First-principles data

When the band of the Hf-O stretch of OH bonded to Hf (mixed with the motion of the slab's own bonds; the highest in wavenumber of 3 such; one mode per cell) at the reacting site before the step Hf-O-H* + ZnEt2 → Hf-O-ZnEt* + C2H6 (earlier: HfCl4 binds at O-H and loses Cl as HCl, then H2O replaces the grafted group's Cl with OH, releasing HCl (three times)) on hydroxylated α-cristobalite SiO2(101) (single silanols, 4.9 OH/nm²) (1.6 nm² cell) is calculated with DFT-PBEsol (remark: not checked against measurements; less sure, as it couples to atoms that were held; rough, from few k-points), the sum of the two in-plane components of the infrared intensity per cell is 96 km/mol. We ran DFT-PBEsol on the band of the O-H stretch of OH bonded to two Hf (one mode per cell) at the reacting site before the step O-H* + SiMe3(NMe2) → O-SiMe3* + HNMe2 on amorphous HfO2 with a surface OH density of 6.7 nm⁻² (1.2 nm² cell) (remark: not checked against measurements; one small patch, and a learned potential made the glass) and found that its IIR per cell (E ⊥ surface) is 45 km/mol.